Formula	Symmetry	Case	Method	Remark	Substitutional energy [eV]
3R beta-CCuNS	-	Se at the N position (SeN), 1 in 13	r²SCAN+rVV10	doubtful: it includes the strain energy of another functional's geometry	3.12
As₂HfMn	P3̄m1	Sb at the As position (SbAs) (next to 3 Hf and 3 Mn), 1 in 16	DFT-PBEsol	-	0.76
CdIn₂O₆Sn	R3	Si at the In position (SiIn) (site 1 of 2), 1 in 6	DFT-r2SCAN	-	-0.62
P₅Y	P2₁/m	Ca at the Y position (CaY), 1 in 6	WC	doubtful: it includes the strain energy of another functional's geometry	1.30
Y2FePt3Si4	C222	In substituting for Si (site 1 of 3), 1 in 12	DFT-PBEsol	-	1.29
LiNbO2	P63/mmc	Ce substituting for Nb, 1 in 8	PET-OMat-S+D3(BJ) (machine-learned potential)	-	1.08
P₂Se	P2₁/m	Pb at the P position (PbP) (next to 3 P), 1 in 16	r²SCAN+rVV10	-	0.64
NbRh	P4/mmm	vanadium at the Nb position, 1 in 16	PET-OMat-S (machine-learned potential)	-	0.13
D03 Fe3Ga	Fm-3m	Os substituting for Fe (next to 8 Fe), 1 in 24	BLYP	doubtful: it includes the strain energy of another functional's geometry	0.93
cubic pyrochlore Ca₂O₇Ta₂	-	Ga at the Ca position (GaCa), 1 in 8	DFT (LDA)	doubtful: it includes the strain energy of another functional's geometry	4.99
GaIr₃La₄	Pmm2	Co at the Ir position (CoIr) (site 2 of 3), 1 in 12	DFT-PBEsol	-	1.30
AlAs₂Ga₅Sb₄	Pm	Sn at the Al position (SnAl), 1 in 4	DFT-HSE06	doubtful	1.17
Ge₃Sc₅	P6₃/mcm	Lu at the Sc position (LuSc) (8-fold site), 1 in 20	SOGGA11	-	0.27
HfW2RuO8	Cmm2	N substituting for O (site 1 of 4), 1 in 16	DFT-PBEsol	-	2.62
In₃N₈Sc₃Y₂	C2/m	Ge at the N position (GeN) (site 3 of 5), 1 in 16	DFT-PBEsol	-	5.42
CdMgSe₃Zn	Imm2	Fe at the Zn position (FeZn), 1 in 5	N12	doubtful: it includes the strain energy of another functional's geometry	1.86
Al₂AsIn₃Sb₄	C2	Bi at the Sb position (BiSb) (site 3 of 4), 1 in 12	DFT-PBEsol	-	0.45
As₂Cd	I4₁22	vanadium at the Cd position, 1 in 16	DFT-r2SCAN	-	0.87
GeNi₅Sn	P4/mmm	Sb at the Ge position (SbGe), 1 in 4	DFT-HSE06	-	0.51
gamma-AlTi	-	Hf at the Ti position (HfTi), 1 in 16	SOGGA	-	0.19
PdSe₆Ta₂	C2/m	Cl at the Se position (ClSe) (site 3 of 3), 1 in 30	r²SCAN+D3(BJ)	-	-0.64
BiCuSr	P6̄m2	Sn at the Bi position (SnBi), 1 in 8	PBEsol+SOC	-	0.15
AlCa₂Ga₃Zn₄	C222	Pb at the Ga position (PbGa) (5-fold site), 1 in 9	AM05	doubtful: it includes the strain energy of another functional's geometry	0.81
kesterite Cu₂GeS₄Zn	-	Rh at the Cu position (RhCu) (site 1 of 2), 1 in 10	DFT (LDA)	doubtful: it includes the strain energy of another functional's geometry	2.00